1. Sc4SSe5 (C2/m), neutral S-on-Se antisite (site 1 of 3), 30-atom cell: PBEsol density of electronic states g(E) within roughly 0.4 eV on either side of the Fermi level 0.185 states/eV per atom
2. tetragonal NbPd₅Al (P4/mmm, tetragonal), Cu_Pd defect (11-fold site), 1 out of 20: r2SCAN density of electronic states g(E) within roughly 0.4 eV on either side of the Fermi level 0.602 states/eV per atom
3. monoclinic SnSi₇C₂ (Cm, monoclinic), Liᵢ⁰ defect, 30-atom host supercell: r2SCAN density of electronic states g(E) within roughly 0.4 eV on either side of the Fermi level 0.109 states/eV per atom
4. luzonite (Cu₃AsS₄), Ga_As defect, 1 out of 5: r2SCAN density of electronic states g(E) within roughly 0.4 eV on either side of the Fermi level 0.356 states/eV per atom
5. Co4SnSb12 (Im-3): optB86b-vdW density of electronic states g(E) within roughly 0.4 eV on either side of the Fermi level 0.364 states/eV per atom
6. trigonal Y₄CNS₂ (P3̄m1, trigonal), C_S⁰ defect, 32-atom host supercell: OFR2 density of electronic states g(E) within roughly 0.4 eV on either side of the Fermi level 0.194 states/eV per atom
7. Y2ScGaN (P4/mmm): r2SCAN+D3(BJ) density of electronic states g(E) within roughly 0.4 eV on either side of the Fermi level 0.432 states/eV per atom
8. hexagonal Ba₃MnN₃ (P6₃/m, hexagonal): optB88-vdW density of electronic states g(E) within roughly 0.4 eV on either side of the Fermi level 0.477 states/eV per atom, spin polarisation near the Fermi level 50.47 %, highest spin magnetic moment among all atomic sites 0.837 μB
9. monoclinic Ta₂Ti₆Si₅Ge₃ (Pm, monoclinic): rev-vdW-DF2 density of electronic states g(E) within roughly 0.4 eV on either side of the Fermi level 0.594 states/eV per atom
10. tetragonal dipalladium silicide (Pd₂Si) (P4/nmm, tetragonal): LAK density of electronic states g(E) within roughly 0.4 eV on either side of the Fermi level 0.159 states/eV per atom
11. tetragonal MgScNi (P4/mmm, tetragonal), V_Ni⁰ defect, 24-atom host supercell: r2SCAN density of electronic states g(E) within roughly 0.4 eV on either side of the Fermi level 0.638 states/eV per atom
12. monoclinic Ga₂B₃N₃As₂ (Cm, monoclinic), Ge_As defect (3-fold site), dopant: Ge, 25%: r2SCAN-L density of electronic states g(E) within roughly 0.4 eV on either side of the Fermi level 0.042 states/eV per atom
13. monoclinic neptunium disilicide (NpSi₂) (C2/c, monoclinic), Zr_Np defect, 1 out of 8: PBEsol density of electronic states g(E) within roughly 0.4 eV on either side of the Fermi level 1.628 states/eV per atom, spin polarisation near the Fermi level 9.29 %, net spin magnetic moment per cell 3.783 μB, highest spin magnetic moment among all atomic sites 3.295 μB
14. rhombohedral La₈AsSe₄S₃ (R3̄m, rhombohedral), Sr_La defect (next to 3 S and 3 Se), 1 out of 16: HSE06 density of electronic states g(E) within roughly 0.4 eV on either side of the Fermi level 0.383 states/eV per atom
15. monoclinic SnMoSe₄ (Cm, monoclinic), V_Sn⁰ defect, 36-atom host supercell: OFR2 density of electronic states g(E) within roughly 0.4 eV on either side of the Fermi level 0.507 states/eV per atom
16. tetragonal CuGa₂Te₄ (P4̄2m, tetragonal), I_Te defect, 1 out of 16: r2SCAN density of electronic states g(E) within roughly 0.4 eV on either side of the Fermi level 0.424 states/eV per atom